AgLiSO4 (P63); MACE-MPA-0 (machine-learned potential); mean atomic volume: 13.4 A^3/atom
ZrRu2N3 (I4/mmm); DFT (PBE); maximum spin magnetic moment on a single atom: 0.430 μB